DFT results

* substrate-free ZrO2 film 5 cation layers thick, cut parallel to the (110) plane of the cubic Fm-3m crystal, bare, held to its symmetry: HSE06 on r2SCAN+rVV10 geometries (remark: not checked against measurements; keeps its phase only while its symmetry is held; the k-mesh can miss a band edge) electron affinity (from the bulk band edge, mean of both faces) 1.28 eV
* slab model of the antipolar orthorhombic Pbca HfO2 (100) surface (free-standing, 6 cation layers), indexed on a 10.0 × 5.2 × 5.0 Å cell, at +3% biaxial strain, bare: HSE06 on r2SCAN+rVV10 geometries (remark: not checked against measurements; it may have no barrier to the lower form; only metastable; the k-mesh can miss a band edge) electron affinity (from the bulk band edge, mean of both faces) 3.01 eV
* M-phase (P21/c) Hf0.5Zr0.5O2 (100) film with 2 layers of metal ions and vacuum on both sides, Hf and Zr in alternate planes, bare: one-shot HSE06 on r2SCAN+rVV10 orbitals and geometries (remark: not checked against measurements; the k-mesh can miss a band edge) electron affinity (from the bulk band edge, mean of both faces) 2.86 eV